{"compound": "amorphous InGaZnO4 of low density (4.75 g/cm³)", "system": "In atom (neighbours O at 2.10, 2.17, 2.19 and 2.20 Å; H at 1.75 Å; nearest metal Ga at 2.95 Å; 1.75 Å from the defect) at interstitial H (charge -1; as H on metal; nearest metals In at 1.7 Å, Ga at 2.8 Å, Ga at 3.5 Å and Zn at 3.7 Å)", "method": "HSE06 on r2SCAN geometries", "remark": "such values missed their lab check, which had only other elements; a learned potential made the glass; usually not the lowest form at this charge", "quadrupole coupling C_Q of ¹¹⁵In [MHz]": 484, "field-gradient asymmetry η": 0.71}